Crystal  Symmetry  System  Method  Result  measured
InPb2O3F  P4/nmm  -  r2SCAN meta-GGA  ΔHf -1.62 eV atom⁻¹  -
AgCu2PS4  Pmn21  +1.6% biaxial strain in the (001) plane  PBEsol+D3  cell volume per atom 17.8 Å^3/atom  -
C5As4  R3c  -  r2SCAN+D3(BJ)  hole conductivity effective mass (directional harmonic mean) 1.055 mₑ  -
Cu2Rh4Zr3Hf3  I4/mmm  -  DFT (PBEsol)  isotropic aggregate VP 4.555 km/s; shear sound speed (polycrystalline) 2.031 km/s; θD from the mean sound velocity 265.8 K  -
Mg4RhPd2Au  R-3m  -1% uniaxial strain along [0001]  PET-MAD-S 1.6 (machine-learned potential)  cell volume per atom 15.7 Å^3/atom  -
WMoIrPt  Pmmm  -  DFT (PBEsol)  compression modulus 338 GPa  -
InSn2Au  P4/mmm  -  PET-MAD-S 1.6 (machine-learned potential)  ΔHf 0.12 eV atom⁻¹  -
hafnium oxide  Pca21  biaxial ε∥ = -3%, (001) plane  HSE06 hybrid DFT  computed bandgap energy 6.01 eV  unstrained HfO2 (phase not stated): band gap = 5.55 eV